First-principles data

[rev-vdW-DF2] reaction HF* → F* + H* on Al-terminated RuAl(100) precovered with 14.9 F per nm², surface cell area 1.07 nm² (remark: not checked against measurements; the surface itself rearranges; the layer rearranges into a higher form than its reference, and a lower one may exist): reaction energy with each species adsorbed separately = -0.99 eV
[HSE06-D3(BJ)//r²SCAN+rVV10] H-terminated Ge(110) (one H per surface Ge atom), etch step (*Ge)(*GeH)2GeH + F2(g) → (*Ge)(*GeH)2GeF + HF(g) (F2 replacing H), 1.36 nm² surface cell (remark: not checked against measurements): reaction energy from separated reactants to separated products = -6.06 eV
[RPBE//rev-vdW-DF2] elementary step CH₂CHO* + * → CH₂CO* + H* on Pt(111) (remark: not checked against measurements): reaction energy with each species adsorbed separately = -0.67 eV
[rev-vdW-DF2//r²SCAN+rVV10] hydroxylated bixbyite In2O3(111), with 3.4 bridging OH per nm², reaction OH* + AcOH → OAc* + H2O (surface group's replacement), 1.78 nm² cell (remark: not checked against measurements; the product isn't quite the equation's): reaction energy from separated reactants to separated products = -0.67 eV, reaction energy ΔE, separated reactants → adsorbed products (before desorption) = -1.27 eV, energy cost of desorbing the gaseous product from the surface = 0.60 eV
[HSE06-D3(BJ)//r²SCAN+rVV10] Si0.5Ge0.5(100)-(2×1), with one H on each dimer atom, etch step (*Si)SiH3 → *SiH + SiH2(g) (SiH2 leaving; once the site has reacted with 2 H2), at the Si that starts bonded to H at 1.48, H at 1.48, H at 1.49 and Si at 2.35 Å, whose 1.48 Å bond breaks, whose 2.35 Å bond breaks, 1.22 nm² cell (remark: r2SCAN+rVV10 missed its lab check on desorption; may include the relief of strain in an etched pit; one random arrangement of the alloy): reaction energy for infinitely separated products = 2.85 eV
[RPBE//r²SCAN+rVV10] Si(100)-2×1 with the dangling bond of every dimer atom saturated by one Cl, etch step (*Si)2(*SiCl)SiCl + Cl(g) → Si-Cl-Si, with the radical bridging the two atoms whose bond has parted (Cl• breaking the Si-Si dimer bond; doped with As; As in place of a subsurface Si, two bonds from the site), 1.18 nm² surface cell (remark: not checked against measurements; a state is metallic, and so sensitive to the k-mesh; for very heavy doping, and the dopant's effect is uncertain by about 0.1 eV; without the halogen atom's spin-orbit coupling): reaction energy from separated reactants to product = -0.47 eV
[RPBE//rev-vdW-DF2] cyclo[C(CH₂CH₃)CH₂CH₂CH₂CH]* → cyclo[C(CH₂CH₃)CH₂CH₂CHCH]* + H* on Rh(100) (remark: not checked against measurements): reaction energy with each species adsorbed separately = -0.28 eV
[rev-vdW-DF2] reaction Ni(tmeda)Cl* + AlH3Cl* → NiH(tmeda)Cl* + AlH2Cl* on Al-terminated NiAl(100), tmeda: tetramethylethylenediamine (remark: this method puts whole depositions too far uphill): reaction energy with each species adsorbed separately = -0.10 eV